Calculated properties

MgGeAs2 (space group I-42d) by a search for surface states (r2SCAN) (remark: may differ on a face or cut of like energy) => theoretical extent of unoccupied surface states into the band gap 0.34 eV, theoretical extension of filled surface states into the gap from the valence band edge 0.00 eV, theoretical part of the energy gap Eg taken up by surface states 0.34 eV
Cd2Si2AsP3 (space group C2) by a search for surface states (r2SCAN) (remark: may differ on a face or cut of like energy) => theoretical extent of unoccupied surface states into the band gap 0.39 eV, theoretical extension of filled surface states into the gap from the valence band edge 0.00 eV, theoretical part of the energy gap Eg taken up by surface states 0.39 eV
chalcopyrite zinc tin phosphide by a search for surface states (r2SCAN) (remark: may differ on a face or cut of like energy) => theoretical extent of unoccupied surface states into the band gap 0.41 eV, theoretical extension of filled surface states into the gap from the valence band edge 0.00 eV, theoretical part of the energy gap Eg taken up by surface states 0.41 eV
CdGa4As4S (space group R3m) by a search for surface states (r2SCAN+rVV10) (remark: may differ on a face or cut of like energy) => theoretical extent of unoccupied surface states into the band gap 0.00 eV, theoretical extension of filled surface states into the gap from the valence band edge 0.05 eV, theoretical part of the energy gap Eg taken up by surface states 0.05 eV